Simulation summary

When the decomposition of chemisorbed or physisorbed SiFI3 to surface-bound SiFI2 and I on Co/Si-terminated CoSi2(110) is calculated with optB88-vdW//rev-vdW-DF2 (remark: not checked against measurements), the ΔrE for separately adsorbed species is -1.39 eV.
We ran RPBE//r²SCAN+rVV10 on the reaction O(surface) + 1/2 S2(g) → S(surface) + 1/2 O2(g) on initially bare α-MoO3(010), after replacing 1.5 O per nm² by S (1.29 nm² slab cell) (remark: not checked against measurements; the slab may be too thin) and found that its mean ΔE_rxn from zero up to this coverage is 1.65 eV.
When Sr on Hf's site next to W on Hf's site in monoclinic HfO2 in P21/c (charge -1, spin 1/2, about C1 symmetry, nucleus: W with 7 O at 1.88 to 2.23 Å, part of the defect and with the most spin) is calculated with PBEsol on HSE06 geometries (remark: transition-metal guests' couplings missed their lab check; the orbital term is left out, and may be large; the isotropic part lacks core polarization), the axial hyperfine parameter b for ¹⁸³W (with A∥ = a + 2b) is -30.1 MHz.
We ran LAK on r²SCAN geometries on AlAs (F-43m) with Se on 6.25% of the As sites (1.4×10²¹ cm⁻³) (periodic array of neutral dopants, at the undoped r2SCAN lattice, no spin-orbit coupling) (remark: not checked against measurements) and found that its Fermi energy measured from the bottom of the conduction band is 0.434 eV.
When the reaction AlI* → Al* + I* on Al/Co-terminated CoAl(110) precovered with 6.6 O per nm² (slab cell with a surface area of 0.91 nm²) is calculated with rev-vdW-DF2, the Al-I bond length in the transition state (breaking bond) is 2.93 angstrom, the imaginary frequency of the transition state (magnitude, rigid slab) is 59 1/cm, the net adsorbate charge at the transition state from Bader analysis is 1.39 e and the zero-point energy correction to the forward activation energy is -0.01 eV.
When the recoil ejection of H from the surface of surface obtained by adding 3.1 HF units per nm² to clean Ge(100) with p(2×2) dimer buckling (H recoil perpendicular to and away from the surface, site 0.12 Å below the outermost atom, 1 H–Ge surface bond, cell area 1.28 nm², 0 K) is calculated with r²SCAN molecular dynamics (remark: this method missed its lab check on differences between elements' cohesive energies), the threshold recoil energy is 3.23 eV and the threshold recoil energy as a multiple of the removal energy without relaxation is 1.02.
When the Mo(100) surface carrying 5.1 adsorbed bromine atoms per nm², with no termination before adsorption (0.79 nm² slab cell) is calculated with r²SCAN+rVV10 (remark: r2SCAN+rVV10's magnetism here may be an artefact), the pre-modification mean Bader charge of surface Mo that becomes bonded to 1 added Br is -0.10 e, the mean atoms-in-molecules (AIM) Bader charge after the modification for surface Mo having 1 added Br in its coordination shell is 0.16 e, the mean Mo–Mo back-bond length before modification, for back bonds that stay intact, surface Mo bonded to 1 of the added Br is 2.713 angstrom and the average length of the unbroken Mo–Mo back bonds after surface modification, for surface Mo atoms with 1 added Br attached is 2.732 angstrom.
We ran r²SCAN+rVV10 on the etch step (*Si)(*SiH)2Si(NH2) + HF(g) → (*Si)(*SiH)SiF(NH2) + *SiH2 (HF breaking the Si-Si chain bond) on (110) surface of silicon with every outermost atom terminated by a single hydrogen atom (A_cell = 1.25 nm²) and found that its ZPE correction to the activation energy from the adsorbed state is -0.14 eV, its vibrational zero-point correction to the saddle-point energy relative to the infinitely separated reactants is -0.04 eV, its ZPE correction to the reactant adsorption energy is 0.1 eV and its zero-point term in the energy of reaction, referenced to the separated reactants is 0.06 eV.
We ran RPBE on diffusion of the pair of substitutional S and a vacancy on Al sites along the Σ11 (113)[1-10] symmetric tilt grain boundary in L12 Al3Sc (remark: not checked against measurements; a lower path may exist) and found that its migration activation energy Ea,m parallel to [1-10] is 1.24 eV, its migration activation energy Ea,m parallel to [33-2] is 1.51 eV, its lowest-direction migration energy relative to bulk is 0.01 eV and its migration barrier in the easiest direction minus the bulk's, plus the segregation energy is -0.75 eV.
We ran harmonic transition-state theory on rev-vdW-DF2 on the reaction Al(C2H5)Br2* → AlBr2* + C2H5* on Al-terminated D0₂₃-ZrAl3(110) (remark: this method missed its lab check on barriers; the saddle is mainly another motion than the bond's breaking) and found that its log10(kf/s⁻¹) at 200 °C is 9.0, its log10(kf/s⁻¹) at 300 °C is 9.6, its log10(kf/s⁻¹) at 400 °C is 10.0, its log10 of the reverse rate constant in s⁻¹ at 300 °C, per site at unit coverages is 11.0 and its log10 of the reaction probability per incident gas molecule at 300 °C is 0.0.
We ran PBEsol on rescaled r²SCAN geometries on a freestanding (001) thin film (t = 1.14 nm) of tetragonal PTa in I41md (8 atomic layers thick, inequivalent surfaces, Ta-terminated top covered by an ordered chlorine overlayer at 9 atoms nm⁻², T = 300 K, current ∥ the less conductive in-plane ⟨100⟩ axis) (remark: not checked against measurements) and found that its G_ball/W is 3.78 G₀/nm, its G_ballistic/A is 0.259 ×10¹⁵ S/m², its ballistic G/A as a fraction of the bulk value is 5.08 and its conductivity ratio σ/σ_bulk assuming equal, constant relaxation times is 3.34.
When Hf on Ga's site next to a vacancy of Ga in beta-Ga2O3 in C2/m (charge 0, spin 1, on the Ga site with 4 O at a mean 1.84 Å and the Ga site with 4 O at a mean 1.84 Å, about C2h symmetry, nucleus: Ga with 6 O at 1.92 to 2.08 Å, 1.98 Å from the atom with the most spin, mean of 4 alike) is calculated with DFT-HSE06 (remark: the isotropic part lacks core polarization), the smallest-magnitude principal value of the ⁶⁹Ga hyperfine tensor is -41.3 MHz, the gallium-69 hyperfine parameter along the principal axis of second-strongest coupling is -41.5 MHz and the ⁶⁹Ga principal hyperfine coupling constant (largest in magnitude) is -42.2 MHz.
We ran BEEF-vdW on rev-vdW-DF2 geometries on an ordered monolayer of the phosphonic acid C10H6F17O3P (R-PO(OH)2 → RPO3H* + ½ H2, R = 1H,1H,2H,2H-perfluorodecyl) on bare Re(0001) (3.81 molecules per nm², 1 per cell) (remark: not checked against measurements) and found that its per-molecule reaction energy ΔEr (from the uncoated surface and gaseous reactant, ΔEr < 0 favorable) is -2.33 eV and its work function of the bare surface is 5.24 eV.
We ran DFT-HSE06 on an N vacancy with added Cl near the interface of Si3N4 on the polar faces of Al0.25Ga0.75N (1.2 Å into the amorphous Si3N4 from interface 1, the metal face, (0001), of Al0.25Ga0.75N against Si3N4) (remark: one site in one model; includes a wider rearrangement of the stack; this method missed its lab check) and found that its (+2/0) charge transition level above the VBM of Al0.25Ga0.75N is 3.08 eV.
When the surface reaction SiHBr2_ads → SiBr2_ads + H_ads on tetragonal MoSi2(110) terminated by both Mo and Si atoms is calculated with harmonic transition-state theory on RPBE//rev-vdW-DF2, the log10(kf/s⁻¹) at 200 °C is 6.6, the log10(kf/s⁻¹) at 300 °C is 7.8, the log10(kf/s⁻¹) at 400 °C is 8.6 and the log10 of the reverse rate constant in s⁻¹ at 300 °C, per site at unit coverages is 6.9.
When Sn on Ge's site next to interstitial H in zinc-blende SiGe in F-43m (an ordered alloy, charge 0, spin 1/2, about C3v symmetry, nucleus: Si with 1 H at 1.56 Å, 3 Ge at 2.39 Å and 1 Sn at 2.85 Å, 2.85 Å from the atom with the most spin) is calculated with PBEsol on HSE06 geometries (remark: this charge is never the stable one; sensitive to the k-mesh), the N↑ − N↓ in the atom's Voronoi cell is 0.039 electrons.
When Ga on Sb's site next to interstitial H in zinc-blende GaSb in F-43m (in its lowest form at each charge) is calculated with DD-r²SCAN (remark: not checked against measurements), the algebraically smallest eigenvalue of Pij, the elastic dipole tensor, in the -1 charge state with EF at the valence-band edge (positive if the crystal expands) is -0.1 eV, the middle of the three eigenvalues of the elastic dipole P, charge state q = -1, Fermi level pinned at the VBM, P > 0 for expansion is -0.1 eV and the highest elastic dipole principal value for the defect with charge -1, Fermi level at the top of the valence band (expansion positive) is 1.7 eV.
When the reaction of RuF5 with HI to form RuF4I and HF in the gas phase is calculated with r²SCAN-D4//ωB97X-D3(BJ) (remark: the same calculation in ωB97M-V missed its lab check on activation energies), the H(TS) − H(separated reactants) at 298 K on the quartet path is -70.3 kJ mol⁻¹.
We ran r²SCAN on HSE06 geometries on substitutional Ag in diamond (C) (charge +1, spin 1, about C3v symmetry, nucleus: Ag with 12 C at 1.89 to 2.59 Å, part of the defect, 1.89 Å from the atom with the most spin) (remark: transition-metal guests' couplings missed their lab check; the orbital term is left out, and may be large) and found that its b(¹⁰⁷Ag) (A∥ = a + 2b) is 20.9 MHz.
When gaseous TiF4(py) (name: tetrafluoro(pyridine)titanium) is calculated with G0W0@ωB97X-D3(BJ)//ωB97X-D3(BJ) (remark: not checked against measurements), the negative of the energy of occupied level 1 relative to vacuum, counted from the highest, degenerate levels grouped is 10.6 eV, the negative of the energy of occupied level 2 relative to vacuum, counted from the highest, degenerate levels grouped is 11.4 eV, the negative of the energy of occupied level 3 relative to vacuum, counted from the highest, degenerate levels grouped is 11.8 eV, the negative of the energy of occupied level 4 relative to vacuum, counted from the highest, degenerate levels grouped is 13.8 eV, the negative of the energy of occupied level 5 relative to vacuum, counted from the highest, degenerate levels grouped is 14.0 eV and the negative of the energy of occupied level 6 relative to vacuum, counted from the highest, degenerate levels grouped is 14.3 eV.
When a free-standing (-111) slab of monoclinic (P21/c) Hf0.5Zr0.5O2 with 6 cation layers (Hf and Zr in alternate planes, with 2 H2O taken up on each face, doped with 2 N for O and 1 O vacancy per 44 Å² cell, dopants in the outermost cation layer at the face with the higher vacuum level before doping) is calculated with LDA on r²SCAN+rVV10 geometries (remark: not checked against measurements), the N dopant formation energy with NH3 as the source and H2O as the sink is 1.282 eV per N.
We ran HSE06 on r²SCAN geometries on an H atom (of a hydroxyl; nearest O at 0.972 and 2.59 Å; its O has Zn at 2.11 Å (which has 4 O), In at 2.35 Å (6 O), In at 2.44 Å (6 O)) at interstitial H (charge +1; as a hydroxyl; nearest metals Zn at 2.4 Å, In at 2.8 Å, In at 2.8 Å, In at 2.9 Å and In at 3.2 Å) in non-crystalline In-Zn oxide of metal composition In:Zn = 2:1 (remark: such values missed their lab check, which had only other elements; a learned potential made the glass) and found that its ²H C_Q is 0.290 MHz and its electric field gradient asymmetry parameter is 0.02.
When subsurface interstitial C under the Ru(10-11) surface (1.5 C atoms/nm², most stable site up to 2.15 Å deep) is calculated with rev-vdW-DF2, the lowest of the three vibrational frequencies of C (host atoms fixed) is 322 1/cm, the intermediate frequency among the three frozen-host vibrational modes of the carbon atom is 375 1/cm and the ν_max(C) (highest of 3 modes, fixed host) is 701 1/cm.
When an O atom (neighbours Zn at 1.97 Å (which has 3 O), Zn at 1.97 Å (4 O), In at 2.21 Å (6 O), Zn at 2.23 Å (5 O); 3.24 Å from the defect) at an O vacancy with one H 2.1 Å away (charge 0; as H on metal; the missing O was bonded to 4 Zn; the metals nearest to the vacant site are Zn at 1.9 Å, Zn at 2.0 Å, Zn at 2.1 Å, Zn at 2.4 Å and Zn at 2.7 Å) in amorphous In-Zn oxide (In:Zn = 1:5) is calculated with LAK on r²SCAN geometries (remark: a learned potential made the glass; it may ionize in a larger cell; this form is never the stable one in HSE06), the integrated s spin density within the atom's PAW sphere is 0.004 electrons and the p spin population ρp inside the atom's PAW sphere is 0.033 electrons.
When one Ne atom in amorphous phase of LaAlO3 (at one cell's bottleneck, in a ring of 2 Al, 2 La and 4 O atoms, centred 1.82 Å from the nearest atom of the undisturbed glass, closest contact Ne to O 2.22 Å) is calculated with r²SCAN on r²SCAN+rVV10 geometries (remark: not checked against measurements; a learned potential made the glass), the activation energy for permeation, from the gas phase to the top of the easiest path through the glass is 1.78 eV and the migration energy Em (deepest site to the peak of the lowest-barrier path across the glass) is 1.53 eV.
When interstitial Au in rhombohedral Bi2Te3 in R-3m is calculated with DFT-HSE06 (remark: a charge may not be stable; a lower state may be missing; spin-orbit coupling matters here, and is left out; less sure for a partly filled d or f shell; this method missed its lab check), the ε(1+/1-) − Ev is 0.82 eV and the Ec − ε(1+/1-) is 0.05 eV.
When a Si dangling bond (backed by two Si and one O) near the interface of Al2O3 on Si(001) (0.6 Å into the Si from interface 1, the upper (001) face of Si against Al2O3, total charge -1, reaction: Si-H + H in a bond of the channel → bare Si + H2) is calculated with DFT-HSE06 (remark: one path at one site in one model; the bonds that change differ from those named; this method missed its lab check), the energy of the initial state relative to the neutral dangling bond alone, H2 in the gas and an electron at the conduction edge of Si is -0.12 eV, the energy of the transition state relative to the neutral dangling bond alone, H2 in the gas and an electron at the conduction edge of Si is 1.05 eV and the energy of the final state relative to the neutral dangling bond alone, H2 in the gas and an electron at the conduction edge of Si is 0.01 eV.
When tetragonal P42/nmc Hf0.5Zr0.5O2 with Y substituting 6.25% of the cation sites and H substituting 3.12% of the anion sites (zero stress, one Hf15Zr15Y2O62H2 special quasirandom structure (SQS)) is calculated with r²SCAN+rVV10, the ⟨Z*⟩ of Y is 3.93 e, the ⟨Z*⟩ of Hf is 5.29 e, the ⟨Z*⟩ of Zr is 5.37 e, the ⟨Z*⟩ of O is -2.67 e and the ⟨Z*⟩ of H is -0.96 e.
When HCl* dissociation to Cl* and H* on the Ni(111) surface is calculated with RPBE//rev-vdW-DF2 (remark: the path may rise further; only an estimate, as no saddle converged; the top lies below the separated reactants or products), the TS energy vs. gas-phase reactant is 0.07 eV.
We ran HSE06 (partly with r²SCAN force constants) + T-matrix and Boltzmann transport on In-site Rh in rhombohedral GaInO4Zn in R3m (ordered approximant, 1×10²⁶ neutral defects/m³) (remark: the same calculation in r2SCAN missed its lab check; the real, disordered material conducts heat much less well) and found that its mode-averaged phonon scattering rate at 0.5 THz due solely to defect-induced mass disorder is 0.00016 ns⁻¹, its mode-averaged phonon scattering rate at 1 THz due solely to defect-induced mass disorder is 0.0026 ns⁻¹, its mode-averaged phonon scattering rate at 1.5 THz due solely to defect-induced mass disorder is 0.015 ns⁻¹, its mode-averaged phonon scattering rate at 2 THz due solely to defect-induced mass disorder is 0.044 ns⁻¹, its mode-averaged phonon scattering rate at 3 THz due solely to defect-induced mass disorder is 5.9 ns⁻¹ and its mode-averaged phonon scattering rate at 4 THz due solely to defect-induced mass disorder is 1.1 ns⁻¹.
When a surface Ti atom (bonded to 5 O, and to O of the adsorbate; 0.9 Å below the adsorbate-free surface's top heavy atom; one of 2 alike) beside intact adsorbed W(CO)6 on bare, unpassivated (101) surface of the anatase polymorph of TiO2 (surface concentration Γ = 0.86 nm⁻²) is calculated with HSE06 ΔSCF on r²SCAN+rVV10 geometries (remark: its lab check passed, but had no case like this; less sure, as electrons probably drifted into a level that the hole pulls down; less sure for a transition metal in a compound), the Ti 2p3/2 core-level shift with respect to the substrate line is -0.17 eV.
We ran DD-r²SCAN + one-dimensional multiphonon theory with HSE06 coupling on the H-Ti pair (H_{i}–Ti_{Si}) in beta-N4Si3 (spin-polarized, total moment 1 μB at charge state -2 and 0 μB at charge state -3, not the lowest-energy structure but a metastable one at charge state -2) (remark: a lower electronic state was found; the pair isn't bound at some charges; the repulsion is overstated; such values missed their lab check badly, and real capture can be far faster) and found that its direct MPE electron capture cross section at room temperature (initial charge -2) is 2e-20 cm².